formula & case & method & remark & ⁶⁷Zn quadrupolar coupling constant C_Q [MHz] & quadrupolar asymmetry \\
\hline
low-density amorphous InGaZnO4 (4.75 g/cm³) & Zn atom (bonded to 4 O; 3.73 Å from the defect) at an O vacancy holding one H (charge +1; as H on metal; the missing O was bonded to 1 In, 1 Ga and 1 Zn; nearest metals Zn at 1.8 Å, Ga at 2.2 Å, In at 2.2 Å, Ga at 3.2 Å and Zn at 3.7 Å) & r2SCAN & such values missed their lab check; a learned potential made the glass & -17.8 & 0.76 \\